{"formula": "pristine Cu(110)", "case": "ordered monolayer of the phosphonic acid C12H27O3P (R-PO(OH)2 → RPO3H* + ½ H2, R = dodecyl), Γ = 3.19 molecules nm⁻², 2/cell", "xc": "optB88-vdW on rev-vdW-DF2 geometries", "remark": "not checked against measurements; a thicker slab binds a little more weakly", "monolayer formation energy per molecule from the uncoated substrate and the vapor (negative values favorable) [eV]": -3.14}
{"formula": "bare (100)-oriented ZrN surface", "case": "ordered monolayer of the thiol C12H26S (R-SH → RS* + ½ H2, R = dodecyl), Γ = 4.77 molecules nm⁻², 1/cell", "xc": "BEEF-vdW on rev-vdW-DF2 geometries", "remark": "not checked against measurements", "monolayer formation energy per molecule from the uncoated substrate and the vapor (negative values favorable) [eV]": -2.42, "work function Φ of the uncoated substrate [eV]": 2.72}
{"formula": "bare β-Ga2O3(010)", "case": "ordered monolayer of the amine C12H27N (R-NH2 → RNH2*, R = dodecyl), 1.46 molecules per nm², 1 per cell", "xc": "BEEF-vdW on rev-vdW-DF2 geometries", "remark": "not checked against measurements; the uncoated surface has a lower, rebuilt form", "monolayer formation energy per molecule from the uncoated substrate and the vapor (negative values favorable) [eV]": -2.31}
{"formula": "bare m-ZrO2(001) surface", "case": "ordered monolayer of the alcohol C4H10O (R-OH → RO* + H*, R = butyl, H* on a surface anion), Γ = 3.73 molecules nm⁻², 1/cell", "xc": "optB88-vdW on rev-vdW-DF2 geometries", "remark": "not checked against measurements; the surface may rebuild to a lower form", "monolayer formation energy per molecule from the uncoated substrate and the vapor (negative values favorable) [eV]": -2.40}
{"formula": "Si(111), with one OH on each top Si atom", "case": "ordered monolayer of the aminosilane C16H37NSi (O-H* + R-SiMe2(NMe2) → O-SiMe2R* + HNMe2, R = dodecyl), Γ = 2.23 molecules nm⁻², 2/cell", "xc": "optB88-vdW on rev-vdW-DF2 geometries", "remark": "not checked against measurements", "monolayer formation energy per molecule from the uncoated substrate and the vapor (negative values favorable) [eV]": -2.04}
{"formula": "bare Ta(110)", "case": "ordered monolayer of the thiol C11H24S (R-SH → RS* + ½ H2, R = undecyl), 5.21 molecules per nm², 2 per cell", "xc": "BEEF-vdW on rev-vdW-DF2 geometries", "remark": "not checked against measurements", "monolayer formation energy per molecule from the uncoated substrate and the vapor (negative values favorable) [eV]": -2.85, "work function Φ of the uncoated substrate [eV]": 5.01}
{"formula": "pristine Rh(111)", "case": "ordered monolayer of the phosphonic acid C12H27O3P (R-PO(OH)2 → RPO3* + H2, R = dodecyl), Γ = 4.02 molecules nm⁻², 1/cell", "xc": "optB88-vdW on rev-vdW-DF2 geometries", "remark": "not checked against measurements", "monolayer formation energy per molecule from the uncoated substrate and the vapor (negative values favorable) [eV]": -2.27}
{"formula": "pristine Ag(111)", "case": "ordered monolayer of the carboxylic acid C13H23F3O2 (R-COOH → RCOO* + ½ H2, R = 12,12,12-trifluorododecyl), Γ = 4.63 molecules nm⁻², 1/cell", "xc": "optB88-vdW on rev-vdW-DF2 geometries", "remark": "not checked against measurements", "monolayer formation energy per molecule from the uncoated substrate and the vapor (negative values favorable) [eV]": -1.76}
{"formula": "uncoated rutile-phase SnO2(110)", "case": "ordered monolayer of the thiol C11H24OS (R-SH → RS* + H*, R = 11-hydroxyundecyl, H* on a surface anion), Γ = 4.66 molecules nm⁻², 2/cell", "xc": "BEEF-vdW on rev-vdW-DF2 geometries", "remark": "not checked against measurements; sensitive to the slab's thickness", "monolayer formation energy per molecule from the uncoated substrate and the vapor (negative values favorable) [eV]": -1.59}
{"formula": "tetragonal W2N of β-Mo2N type, bare (001) surface", "case": "ordered monolayer of the amine C4H11N (R-NH2 → RNH2*, R = butyl), Γ = 3.64 molecules nm⁻², 2/cell", "xc": "optB88-vdW on rev-vdW-DF2 geometries", "remark": "not checked against measurements; the uncoated surface has a lower, rebuilt form", "monolayer formation energy per molecule from the uncoated substrate and the vapor (negative values favorable) [eV]": -1.72}
{"formula": "hydroxylated wurtzite ZnO(0001), with 5.6 bridging OH per nm²", "case": "ordered monolayer of the aminosilane C8H21NSi (O-H* + R-SiMe2(NMe2) → O-SiMe2R* + HNMe2, R = butyl), Γ = 2.77 molecules nm⁻², 1/cell", "xc": "optB88-vdW on rev-vdW-DF2 geometries", "remark": "not checked against measurements; the polar slab has an unscreened field", "monolayer formation energy per molecule from the uncoated substrate and the vapor (negative values favorable) [eV]": -1.37}
{"formula": "bare (10-10)-oriented AlN surface", "case": "ordered monolayer of the phosphonic acid C11H26NO3P (R-PO(OH)2 → RPO3H* + H*, R = 11-aminoundecyl, H* on a surface anion), Γ = 3.24 molecules nm⁻², 1/cell", "xc": "rev-vdW-DF2", "remark": "not checked against measurements; protons moved, so the layer isn't quite the equation's product", "monolayer formation energy per molecule from the uncoated substrate and the vapor (negative values favorable) [eV]": -7.37, "monolayer formation energy per unit area from the uncoated surface and the gas (negative if favourable) [eV/nm²]": -23.9}
{"formula": "4H-SiC(0001), with one OH on each top Si atom", "case": "ordered monolayer of the silanetriol C6H7F9O3Si (O-H* + R-Si(OH)3 → O-Si(OH)2R* + H2O, R = 1H,1H,2H,2H-perfluorohexyl), 2.44 molecules per nm², 1 per cell", "xc": "optB88-vdW on rev-vdW-DF2 geometries", "remark": "not checked against measurements; on the hexagonally stacked one of this polytype's two terraces; the silanes aren't cross-linked", "monolayer formation energy per molecule from the uncoated substrate and the vapor (negative values favorable) [eV]": -1.38}
{"formula": "clean h-La2O3(0001) surface", "case": "ordered monolayer of the alcohol C10H5F17O (R-OH → RO* + H*, R = 1H,1H,2H,2H-perfluorodecyl, H* on a surface anion), Γ = 3.74 molecules nm⁻², 2/cell", "xc": "optB88-vdW on rev-vdW-DF2 geometries", "remark": "not checked against measurements; includes a rearrangement of the surface", "monolayer formation energy per molecule from the uncoated substrate and the vapor (negative values favorable) [eV]": -2.43}
{"formula": "bare (110)-oriented RuAl surface", "case": "ordered monolayer of the thiol C8H18S (R-SH → RS* + ½ H2, R = octyl), Γ = 5.32 molecules nm⁻², 2/cell", "xc": "BEEF-vdW on rev-vdW-DF2 geometries", "remark": "not checked against measurements; r2SCAN+rVV10's magnetism here may be an artefact", "monolayer formation energy per molecule from the uncoated substrate and the vapor (negative values favorable) [eV]": -2.08, "work function Φ of the uncoated substrate [eV]": 4.91}
{"formula": "bare tetragonal SrTiO3(001), TiO2-ended", "case": "ordered monolayer of the phosphonic acid C10H6F17O3P (R-PO(OH)2 → RPO3H* + H*, R = 1H,1H,2H,2H-perfluorodecyl, H* on a surface anion), Γ = 2.2 molecules nm⁻², 2/cell", "xc": "BEEF-vdW on rev-vdW-DF2 geometries", "remark": "not checked against measurements", "monolayer formation energy per molecule from the uncoated substrate and the vapor (negative values favorable) [eV]": -3.29}
{"formula": "bare NiAl(110)", "case": "ordered monolayer of the phosphonic acid C7H9O3P (R-PO(OH)2 → RPO3H* + ½ H2, R = benzyl), 4.33 molecules per nm², 2 per cell", "xc": "optB88-vdW on rev-vdW-DF2 geometries", "remark": "not checked against measurements", "monolayer formation energy per molecule from the uncoated substrate and the vapor (negative values favorable) [eV]": -2.98}
{"formula": "pristine Au(111)", "case": "ordered monolayer of the amine C6H7N (R-NH2 → RNH2*, R = phenyl), Γ = 3.43 molecules nm⁻², 1/cell", "xc": "rev-vdW-DF2", "remark": "not checked against measurements; without the herringbone reconstruction", "monolayer formation energy per molecule from the uncoated substrate and the vapor (negative values favorable) [eV]": -0.82, "monolayer formation energy per unit area from the uncoated surface and the gas (negative if favourable) [eV/nm²]": -2.8, "work function Φ of the uncoated substrate [eV]": 5.47}
{"formula": "bare (100)-oriented MgO surface", "case": "ordered monolayer of the amine C4H11N (R-NH2 → RNH2*, R = butyl), Γ = 4.55 molecules nm⁻², 2/cell", "xc": "r²SCAN+rVV10 on rev-vdW-DF2 geometries", "remark": "not checked against measurements", "monolayer formation energy per molecule from the uncoated substrate and the vapor (negative values favorable) [eV]": -0.95}
{"formula": "pristine Al(111)", "case": "ordered monolayer of the thiol C12H10S (R-SH → RS* + ½ H2, R = biphenyl-4-yl), Γ = 4.15 molecules nm⁻², 2/cell", "xc": "BEEF-vdW on rev-vdW-DF2 geometries", "remark": "not checked against measurements; a thicker slab binds a little more weakly", "monolayer formation energy per molecule from the uncoated substrate and the vapor (negative values favorable) [eV]": -1.31}
{"formula": "bare (10-10)-oriented GaN surface", "case": "ordered monolayer of the thiol C11H25NS (R-SH → RS* + H*, R = 11-aminoundecyl, H* on a surface anion), Γ = 2.43 molecules nm⁻², 2/cell", "xc": "r²SCAN+rVV10 on rev-vdW-DF2 geometries", "remark": "not checked against measurements", "monolayer formation energy per molecule from the uncoated substrate and the vapor (negative values favorable) [eV]": -3.80}
{"formula": "uncoated rutile-phase TiO2(110)", "case": "ordered monolayer of the phosphonic acid C11H26NO3P (R-PO(OH)2 → RPO3H* + H*, R = 11-aminoundecyl, H* on a surface anion), Γ = 5.23 molecules nm⁻², 2/cell", "xc": "BEEF-vdW on rev-vdW-DF2 geometries", "remark": "not checked against measurements; sensitive to the slab's thickness; not every molecule is bonded to the surface; protons moved, so the layer isn't quite the equation's product", "monolayer formation energy per molecule from the uncoated substrate and the vapor (negative values favorable) [eV]": -1.96}
{"formula": "pristine Ni(111)", "case": "ordered monolayer of the phosphonic acid C7H9O3P (R-PO(OH)2 → RPO3H* + ½ H2, R = benzyl), Γ = 3.21 molecules nm⁻², 1/cell", "xc": "r²SCAN+rVV10 on rev-vdW-DF2 geometries", "remark": "not checked against measurements", "monolayer formation energy per molecule from the uncoated substrate and the vapor (negative values favorable) [eV]": -2.33, "work function Φ of the uncoated substrate [eV]": 5.01}
{"formula": "bare Co(0001)", "case": "ordered monolayer of the alkyne C20H38 (R-C≡CH → RCC* + ½ H2, R = octadecyl), 4.76 molecules per nm², 1 per cell", "xc": "rev-vdW-DF2", "remark": "not checked against measurements", "monolayer formation energy per molecule from the uncoated substrate and the vapor (negative values favorable) [eV]": -3.50, "monolayer formation energy per unit area from the uncoated surface and the gas (negative if favourable) [eV/nm²]": -16.6, "work function Φ of the uncoated substrate [eV]": 5.23}